We ran r²SCAN+U on Mg₆NiCoO₈ (space group P4/mmm) and found that its electron effective mass in the ab plane is 34 m₀.
When ZrNbGeC (space group P-3m1) is calculated with r2SCAN, the EFG Vzz (Zr) is 1.77 ×10²¹ V/m², the (Vxx − Vyy)/Vzz at the Zr site is 0.00, the magnitude of the Zr quadrupole coupling constant is 7.54 MHz, the highest NQR transition frequency for Zr is 2.26 MHz, the EFG Vzz (Nb) is -1.93 ×10²¹ V/m² and the (Vxx − Vyy)/Vzz at the Nb site is 0.00.